DFT results

Within optB88-vdW//rev-vdW-DF2, the net ALD reaction W(CH3)6(g) + 8/3 Si3H8(g) → WSi2(s) + 5/3 H2(g) + 6 SiH3CH3(g) (remark: this method missed its lab check, putting depositions too far uphill) is found to have a reaction energy without zero-point or thermal corrections of -7.00 eV, a ΔG_rxn (200 °C, each gas at 1 bar) of -9.14 eV, a ΔG_rxn (300 °C, each gas at 1 bar) of -9.56 eV and a ΔG_rxn (400 °C, each gas at 1 bar) of -9.97 eV.

Within rev-vdW-DF2, the reaction 5 [AlH(CH3)2]2(g) + TiI4(g) → TiAl2(s) + 4 Al(CH3)3(g) + 4 Al(CH3)2I(g) + 5 H2(g) (remark: this method missed its lab check, putting depositions too far uphill) is found to have a reaction energy without zero-point or thermal corrections of 2.11 eV, a ΔG_rxn (200 °C, each gas at 1 bar) of -3.09 eV, a ΔG_rxn (300 °C, each gas at 1 bar) of -4.09 eV and a ΔG_rxn (400 °C, each gas at 1 bar) of -5.10 eV.

the reaction TiCpCl3(g) + 21/4 SiH3Cl(g) → TiSi2(s) + CpH(g) + 7/4 SiHCl3(g) + 3/2 SiCl2(g) + 13/2 H2(g) was studied in optB88-vdW//rev-vdW-DF2 (remark: this method missed its lab check, putting depositions too far uphill), where its reaction energy without zero-point or thermal corrections equals 2.77 eV, its ΔG_rxn (200 °C, each gas at 1 bar) equals 0.17 eV, its ΔG_rxn (300 °C, each gas at 1 bar) equals -0.32 eV and its ΔG_rxn (400 °C, each gas at 1 bar) equals -0.81 eV.

the reaction RhH(PF3)4(g) + AlI3(g) + H2(g) → RhAl(s) + 4 PF3(g) + 3 HI(g) was studied in r2SCAN+rVV10//rev-vdW-DF2 (remark: this method missed its lab check, putting depositions too far uphill), where its reaction energy without zero-point or thermal corrections equals 3.31 eV, its ΔG_rxn (200 °C, each gas at 1 bar) equals 0.13 eV, its ΔG_rxn (300 °C, each gas at 1 bar) equals -0.47 eV and its ΔG_rxn (400 °C, each gas at 1 bar) equals -1.05 eV.

Within rev-vdW-DF2, the reaction Ru(PhEt)(chd)(g) + 14 O2(g) → Ru(s) + 14 CO2(g) + 9 H2(g) (PhEt: ethylbenzene, chd: 1,3-cyclohexadiene) (remark: this method missed its lab check, putting depositions too far uphill) is found to have a reaction energy without zero-point or thermal corrections of -54.99 eV, a ΔG_rxn (200 °C, each gas at 1 bar) of -60.63 eV, a ΔG_rxn (300 °C, each gas at 1 bar) of -61.54 eV and a ΔG_rxn (400 °C, each gas at 1 bar) of -62.49 eV.

Within r2SCAN+rVV10//rev-vdW-DF2, the reaction Ir(cod)Cp(g) + 1/4 CH3OH(g) → Ir(s) + cod(g) + CpH(g) + 1/4 CO(g) (cod: 1,5-cyclooctadiene) (remark: this method missed its lab check, putting depositions too far uphill) is found to have a reaction energy without zero-point or thermal corrections of 0.37 eV, a ΔG_rxn (200 °C, each gas at 1 bar) of -0.61 eV, a ΔG_rxn (300 °C, each gas at 1 bar) of -0.81 eV and a ΔG_rxn (400 °C, each gas at 1 bar) of -1.00 eV.

Within r2SCAN+rVV10//rev-vdW-DF2, the reaction TiCl4(g) + 1/2 Si2Cl6(g) + 7/2 H2(g) → TiSi(s) + 7 HCl(g) (remark: this method missed its lab check, putting depositions too far uphill) is found to have a reaction energy without zero-point or thermal corrections of 5.67 eV, a ΔG_rxn (200 °C, each gas at 1 bar) of 4.28 eV, a ΔG_rxn (300 °C, each gas at 1 bar) of 3.99 eV and a ΔG_rxn (400 °C, each gas at 1 bar) of 3.70 eV.

Within RPBE//rev-vdW-DF2, the reaction Ni(iPr-dad)2(g) + 4 SiH2I2(g) → NiSi2(s) + iPr-dad(g) + 2 SiI4(g) + CH3CHCH2(g) + CH2CCH2(g) + 2 HCN(g) + 6 H2(g) (iPr-dad: 1,4-diisopropyl-1,4-diazabutadiene) (remark: this method missed its lab check, putting depositions too far uphill) is found to have a reaction energy without zero-point or thermal corrections of 3.68 eV, a ΔG_rxn (200 °C, each gas at 1 bar) of -2.58 eV, a ΔG_rxn (300 °C, each gas at 1 bar) of -3.69 eV and a ΔG_rxn (400 °C, each gas at 1 bar) of -4.80 eV.

Within optB88-vdW//rev-vdW-DF2, the reaction MoOF4(g) + 3 HCOOH(g) → Mo(s) + 3 CO2(g) + H2O(g) + 4 HF(g) (remark: this method missed its lab check, putting depositions too far uphill) is found to have a reaction energy without zero-point or thermal corrections of 1.55 eV, a ΔG_rxn (200 °C, each gas at 1 bar) of -1.01 eV, a ΔG_rxn (300 °C, each gas at 1 bar) of -1.51 eV and a ΔG_rxn (400 °C, each gas at 1 bar) of -2.02 eV.

the reaction Rh(C2H4)2(acac)(g) + 8 N2O(g) → Rh(s) + 2 C2H4(g) + 5 CO2(g) + 7/2 H2(g) + 8 N2(g) (acac: acetylacetonate) was studied in optB88-vdW//rev-vdW-DF2 (remark: this method missed its lab check, putting depositions too far uphill), where its reaction energy without zero-point or thermal corrections equals -17.83 eV, its ΔG_rxn (200 °C, each gas at 1 bar) equals -25.30 eV, its ΔG_rxn (300 °C, each gas at 1 bar) equals -26.62 eV and its ΔG_rxn (400 °C, each gas at 1 bar) equals -27.95 eV.

Within optB88-vdW//rev-vdW-DF2, the reaction Ti(CH3)2Cp2(g) + 7/2 [AlI3]2(g) + 17/2 H2(g) → Al3Ti(s) + 2 AlCp(g) + 2 Al(CH3)I2(g) + 17 HI(g) (remark: this method missed its lab check, putting depositions too far uphill) is found to have a reaction energy without zero-point or thermal corrections of 21.56 eV, a ΔG_rxn (200 °C, each gas at 1 bar) of 14.68 eV, a ΔG_rxn (300 °C, each gas at 1 bar) of 13.40 eV and a ΔG_rxn (400 °C, each gas at 1 bar) of 12.15 eV.

Within rev-vdW-DF2, the reaction Pt(CH3)2(cod)(g) + SiCl4(g) → PtSi(s) + 2 CH2CHCCH(g) + 2 CH3(g) + 4 HCl(g) (cod: 1,5-cyclooctadiene) (remark: this method missed its lab check, putting depositions too far uphill) is found to have a reaction energy without zero-point or thermal corrections of 10.46 eV, a ΔG_rxn (200 °C, each gas at 1 bar) of 4.74 eV, a ΔG_rxn (300 °C, each gas at 1 bar) of 3.72 eV and a ΔG_rxn (400 °C, each gas at 1 bar) of 2.71 eV.

Within RPBE//rev-vdW-DF2, the reaction Ta((CH3)3CN)(N(CH3)2)3(g) + 2 SiH4(g) → TaSi2(s) + CH3C(CH2)CH3(g) + 2 CH3NCH2(g) + 2 HCN(g) + 15/2 H2(g) (remark: this method missed its lab check, putting depositions too far uphill) is found to have a reaction energy without zero-point or thermal corrections of 5.44 eV, a ΔG_rxn (200 °C, each gas at 1 bar) of -1.86 eV, a ΔG_rxn (300 °C, each gas at 1 bar) of -3.13 eV and a ΔG_rxn (400 °C, each gas at 1 bar) of -4.41 eV.

the reaction Ru(tmm)(CO)3(g) + SiH3CH3(g) → RuSi(s) + 5/3 CH3CCH(g) + 3 CO(g) + 8/3 H2(g) (tmm: trimethylenemethane) was studied in rev-vdW-DF2 (remark: this method missed its lab check, putting depositions too far uphill), where its reaction energy without zero-point or thermal corrections equals 4.41 eV, its ΔG_rxn (200 °C, each gas at 1 bar) equals 0.32 eV, its ΔG_rxn (300 °C, each gas at 1 bar) equals -0.42 eV and its ΔG_rxn (400 °C, each gas at 1 bar) equals -1.16 eV.

Within optB88-vdW//rev-vdW-DF2, the reaction 2 Al3Ta(s) + Ta(CH3O)5(g) → 5/3 Al2O3(s) + 2/3 Al4C3(s) + 3 TaC(s) + 15/2 H2(g) (remark: this method missed its lab check, putting depositions too far uphill) is found to have a reaction energy without zero-point or thermal corrections of -15.02 eV, a ΔG_rxn (200 °C, each gas at 1 bar) of -19.25 eV, a ΔG_rxn (300 °C, each gas at 1 bar) of -19.78 eV and a ΔG_rxn (400 °C, each gas at 1 bar) of -20.33 eV.

the reaction 19 CoSi2(s) + Co(acac)3(g) → 20 CoSi(s) + 3 SiO2(s) + 15 SiC(s) + 21/2 H2(g) (acac: acetylacetonate) was studied in RPBE//rev-vdW-DF2 (remark: this method missed its lab check, putting depositions too far uphill), where its reaction energy without zero-point or thermal corrections equals -12.82 eV, its ΔG_rxn (200 °C, each gas at 1 bar) equals -18.75 eV, its ΔG_rxn (300 °C, each gas at 1 bar) equals -19.52 eV and its ΔG_rxn (400 °C, each gas at 1 bar) equals -20.28 eV.

the reaction CoH(PF3)4(g) + SiH3CH3(g) → CoSi(s) + 4 PF3(g) + 3/2 H2(g) + CH4(g) was studied in r2SCAN+rVV10//rev-vdW-DF2 (remark: this method missed its lab check, putting depositions too far uphill), where its reaction energy without zero-point or thermal corrections equals 1.39 eV, its ΔG_rxn (200 °C, each gas at 1 bar) equals -1.93 eV, its ΔG_rxn (300 °C, each gas at 1 bar) equals -2.57 eV and its ΔG_rxn (400 °C, each gas at 1 bar) equals -3.19 eV.

the decomposition of Co(CO)4(g) into Co(s) and 4 CO(g) was studied in RPBE//rev-vdW-DF2 (remark: this method missed its lab check, putting depositions too far uphill), where its reaction energy without zero-point or thermal corrections equals 2.20 eV, its ΔG_rxn (200 °C, each gas at 1 bar) equals 0.11 eV, its ΔG_rxn (300 °C, each gas at 1 bar) equals -0.28 eV and its ΔG_rxn (400 °C, each gas at 1 bar) equals -0.67 eV.

Within rev-vdW-DF2, the reaction 16 TiAl(s) + Al(CH3)3(g) → 17/2 TiAl2(s) + 9/2 TiH2(s) + 3 TiC(s) (remark: this method missed its lab check, putting depositions too far uphill) is found to have a reaction energy without zero-point or thermal corrections of -9.67 eV, a ΔG_rxn (200 °C, each gas at 1 bar) of -8.26 eV, a ΔG_rxn (300 °C, each gas at 1 bar) of -7.85 eV and a ΔG_rxn (400 °C, each gas at 1 bar) of -7.46 eV.

the reaction TaI5(g) + 14 AlH(CH3)2(g) → Al3Ta(s) + 15/2 Al(CH3)3(g) + 2 Al(CH3)2I(g) + 3/2 Al(CH3)I2(g) + 7 H2(g) was studied in rev-vdW-DF2 (remark: this method missed its lab check, putting depositions too far uphill), where its reaction energy without zero-point or thermal corrections equals -9.30 eV, its ΔG_rxn (200 °C, each gas at 1 bar) equals -9.55 eV, its ΔG_rxn (300 °C, each gas at 1 bar) equals -9.66 eV and its ΔG_rxn (400 °C, each gas at 1 bar) equals -9.78 eV.

the reaction Al(CH3CH(CH2)CH3)3(g) + 1/2 [NiCl2]2(g) → Ni(s) + Al(CH3CH(CH2)CH3)Cl2(g) + 2 CH3C(CH2)CH3(g) + H2(g) was studied in optB88-vdW//rev-vdW-DF2 (remark: this method missed its lab check, putting depositions too far uphill), where its reaction energy without zero-point or thermal corrections equals -1.65 eV, its ΔG_rxn (200 °C, each gas at 1 bar) equals -3.61 eV, its ΔG_rxn (300 °C, each gas at 1 bar) equals -3.95 eV and its ΔG_rxn (400 °C, each gas at 1 bar) equals -4.30 eV.

Within RPBE//rev-vdW-DF2, the reaction 3 Ir(acac)3(g) + 5 SiH3N(CH3)2(g) → Ir3Si5(s) + 9 CH3CHCH2(g) + 9 CH2CO(g) + 1/4 C2H4(g) + 9/2 CO2(g) + 5 HCN(g) + 15 H2(g) (acac: acetylacetonate) (remark: this method missed its lab check, putting depositions too far uphill) is found to have a reaction energy without zero-point or thermal corrections of 12.46 eV, a ΔG_rxn (200 °C, each gas at 1 bar) of -16.37 eV, a ΔG_rxn (300 °C, each gas at 1 bar) of -21.54 eV and a ΔG_rxn (400 °C, each gas at 1 bar) of -26.70 eV.

the reaction Ni(CH2CHCH2)Cp(g) + 15/4 Al(CH3)3(g) → NiAl(s) + 11/4 Al(CH3)2Cp(g) + 27/4 H2(g) was studied in optB88-vdW//rev-vdW-DF2 (remark: this method missed its lab check, putting depositions too far uphill), where its reaction energy without zero-point or thermal corrections equals 0.88 eV, its ΔG_rxn (200 °C, each gas at 1 bar) equals -1.98 eV, its ΔG_rxn (300 °C, each gas at 1 bar) equals -2.37 eV and its ΔG_rxn (400 °C, each gas at 1 bar) equals -2.78 eV.

the reaction 1/2 [RhCl3]2(g) + Si2H6(g) → RhSi(s) + SiHCl3(g) + 5/2 H2(g) was studied in r2SCAN+rVV10//rev-vdW-DF2 (remark: this method missed its lab check, putting depositions too far uphill), where its reaction energy without zero-point or thermal corrections equals -6.16 eV, its ΔG_rxn (200 °C, each gas at 1 bar) equals -7.10 eV, its ΔG_rxn (300 °C, each gas at 1 bar) equals -7.27 eV and its ΔG_rxn (400 °C, each gas at 1 bar) equals -7.44 eV.

Within optB88-vdW//rev-vdW-DF2, the reaction MoCl5(gas) + 13/2 SiH2Cl2(gas) ⟶ MoSi2(solid) + 9/2 SiCl4(gas) + 13/2 H2(gas) (remark: this method missed its lab check, putting depositions too far uphill) is found to have a reaction energy without zero-point or thermal corrections of -4.32 eV, a ΔG_rxn (200 °C, each gas at 1 bar) of -5.49 eV, a ΔG_rxn (300 °C, each gas at 1 bar) of -5.68 eV and a ΔG_rxn (400 °C, each gas at 1 bar) of -5.88 eV.

the reaction 1/2 [Cu(Me-amd)]2(g) + [AlI3]2(g) + 5/2 H2(g) → CuAl2(s) + CH3CHNCH3(g) + HCN(g) + 6 HI(g) (Me-amd: N,N'-dimethylacetamidinate) was studied in rev-vdW-DF2 (remark: this method missed its lab check, putting depositions too far uphill), where its reaction energy without zero-point or thermal corrections equals 7.37 eV, its ΔG_rxn (200 °C, each gas at 1 bar) equals 3.95 eV, its ΔG_rxn (300 °C, each gas at 1 bar) equals 3.33 eV and its ΔG_rxn (400 °C, each gas at 1 bar) equals 2.73 eV.

Within rev-vdW-DF2, the reaction Ti(N(CH3)2)2Cl2(g) + 4 Al(CH3)2Cl(g) + 3/2 H2(g) → TiAl(s) + 3 Al(CH3)Cl2(g) + 2 CH3NCH2(g) + 5 CH4(g) (remark: this method missed its lab check, putting depositions too far uphill) is found to have a reaction energy without zero-point or thermal corrections of 0.17 eV, a ΔG_rxn (200 °C, each gas at 1 bar) of -1.49 eV, a ΔG_rxn (300 °C, each gas at 1 bar) of -1.84 eV and a ΔG_rxn (400 °C, each gas at 1 bar) of -2.18 eV.

the reaction 7/12 NbSi2(s) + SiH3N(CH3)2(g) → 1/4 Si3N4(s) + 7/12 NbC(s) + 17/12 SiC(s) + 9/2 H2(g) was studied in RPBE//rev-vdW-DF2 (remark: not checked against measurements), where its reaction energy without zero-point or thermal corrections equals -0.48 eV, its ΔG_rxn (200 °C, each gas at 1 bar) equals -2.78 eV, its ΔG_rxn (300 °C, each gas at 1 bar) equals -3.11 eV and its ΔG_rxn (400 °C, each gas at 1 bar) equals -3.45 eV.

the reaction 2 Rh(acac)(CO)2(g) + 11 AlH3(N(CH3)3)(g) → Rh2Al9(s) + 2 AlH2(acac)(g) + 11 N(CH3)3(g) + 4 CO(g) + 29/2 H2(g) (acac: acetylacetonate) was studied in RPBE//rev-vdW-DF2 (remark: this method missed its lab check, putting depositions too far uphill), where its reaction energy without zero-point or thermal corrections equals -7.23 eV, its ΔG_rxn (200 °C, each gas at 1 bar) equals -18.96 eV, its ΔG_rxn (300 °C, each gas at 1 bar) equals -21.21 eV and its ΔG_rxn (400 °C, each gas at 1 bar) equals -23.48 eV.

the reaction NbH3Cp2(g) + 4 SiH4(g) → NbSi2(s) + 2 cyclo[CH(SiH3)CHCHCHCH](g) + 13/2 H2(g) was studied in RPBE//rev-vdW-DF2 (remark: this method missed its lab check, putting depositions too far uphill), where its reaction energy without zero-point or thermal corrections equals -0.48 eV, its ΔG_rxn (200 °C, each gas at 1 bar) equals -2.63 eV, its ΔG_rxn (300 °C, each gas at 1 bar) equals -3.05 eV and its ΔG_rxn (400 °C, each gas at 1 bar) equals -3.47 eV.

the reaction Ru(acac)2(CO)2(g) + 8 AlH3(N(CH3)3)(g) → RuAl6(s) + 2 AlH2(acac)(g) + 8 N(CH3)3(g) + 2 CO(g) + 10 H2(g) (acac: acetylacetonate) was studied in r2SCAN+rVV10//rev-vdW-DF2 (remark: this method missed its lab check, putting depositions too far uphill), where its reaction energy without zero-point or thermal corrections equals -2.33 eV, its ΔG_rxn (200 °C, each gas at 1 bar) equals -10.82 eV, its ΔG_rxn (300 °C, each gas at 1 bar) equals -12.44 eV and its ΔG_rxn (400 °C, each gas at 1 bar) equals -14.08 eV.

Within RPBE//rev-vdW-DF2, the reaction 1/2 Mo(s) + HI(g) → 1/2 MoI2(s) + 1/2 H2(g) (remark: not checked against measurements) is found to have a reaction energy without zero-point or thermal corrections of -0.55 eV, a ΔG_rxn (200 °C, each gas at 1 bar) of -0.06 eV, a ΔG_rxn (300 °C, each gas at 1 bar) of 0.03 eV and a ΔG_rxn (400 °C, each gas at 1 bar) of 0.12 eV.